DFT results

When a neutral nickel vacancy defect in tetragonal LaNiSiN in P4/nmm, No. 129 (32-atom cell) is calculated with DFT (PBEsol), the density of states within about 0.4 eV of the Fermi level is 0.442 states/eV per atom.